Simulation summary

Q: What does rev-vdW-DF2 give for the band of the rock of NH2 bonded to Si (mixed with the Si-N stretch of NH2 bonded to Si; motion of the slab's own bonds; 8 modes per cell) at the reacting site before the step N-H* + HfCl4 → N-HfCl3* + HCl on α-cristobalite SiO2(101) with 4.9 NH2 per nm² (1.6 nm² cell) (remark: not checked against measurements; one of several forms of this termination)?
A: The IIR per cell (E ⊥ surface) is 82 km/mol.

Q: What does r²SCAN+rVV10 give for the band of the symmetric Si-H stretch of SiH2 bonded to two Ge (one mode per cell) at the reacting site after the step SiH2(g) → SiH2* (at neighbouring atoms of two dimers in one row (bare Ge and bare Ge)) on clean Si(001)-2×1 (2.4 nm² cell) (remark: not checked against measurements; this method's intensities are noisy on Si and Ge, and weak ones by twofold or more; the product may have lower forms)?
A: The IIR per cell (E ⊥ surface) is 33 km/mol.